Formula  Functional  γ_int [J m⁻²]
Si(111) contacted by Hf₂Si, with interfacial N  DFT (r2SCAN)  0.38